At the G0W0 from r2SCAN (with r2SCAN's spin-orbit coupling added) level, CdZn$_{2}$Se$_{3}$ in Imm2, #44 shows a calculated spin-orbit-corrected G0W0 minimum direct gap of 2.15 eV and a calculated difference between the direct and fundamental band gaps (G0W0+SOC) of 0.00 eV. At the r2SCAN meta-GGA level, L21 ScAu$_{2}$In shows a formation energy per atom of -0.69 eV per atom. At the Boltzmann equation in r2SCAN level, Nb$_{3}$N$_{2}$ in R$\bar{3}$c, #167 shows a r2SCAN BTE coherent share of κ$_{lat}$ at 300 K of 0.19 % and a mean relative spectral width of the phonon modes at 300 K from Boltzmann transport theory at the r²SCAN level of 0.15 %. According to r2SCAN meta-GGA, MnCr2Se4 in C2/m has a phonon mean free path at 50% cumulative lattice thermal conductivity at 300 K (BTE, r2SCAN) of 19.6 nm and a four-phonon contribution to the total scattering rate of heat-carrying phonons at 300 K (BTE, r2SCAN) of 7.4 %. At the r2SCAN+U level, TlMnF$_{4}$ in C2/c, #15 shows a mean atomic volume of 15.1 Å3/atom. According to r2SCAN meta-GGA, CeGaSbO$_{6}$ in P312, #149 has a formation energy per atom of -2.39 eV per atom. According to r2SCAN meta-GGA, MgSeO$_{3}$ in R$\bar{3}$, #148 has a bulk modulus K of 74 GPa. At the r2SCAN meta-GGA level, GeSi$_{2}$S$_{6}$ in C2/c, #15 shows a lattice thermal conductivity along the most conductive direction at 300 K (BTE, r2SCAN) of 3.41 W m⁻¹ K⁻¹. According to r2SCAN meta-GGA, the AuCu3-type YbIn$_{3}$ (110) surface has a specific surface energy of 0.90 J m-2. According to r2SCAN+rVV10, Ni3TeSe in R3 has a second-largest principal plasma energy ħω_p as a fraction of the largest of 1, a flat-surface solar absorptance of 39 %, a visible light transmission (VLT) at 10 nm film thickness of 31 %, a −ε′/ε″ (633 nm) of 0.40, a reflectance at 633 nm of 59 % and a polarised reflectance contrast ΔR at 633 nm of 2 points. At the r2SCAN meta-GGA level, the (301) surface of MgP2 in I4122 shows a specific surface energy of 0.85 J m-2. At the an independent-particle absorption spectrum (r2SCAN, shifted to HSE06's gap) level, cubic BaZrO3 in Pm-3m shows a calculated absorption onset relative to the band gap of 0.31 eV, a birefringence at 589 nm of 0.000 and a n at 589 nm of 2.08.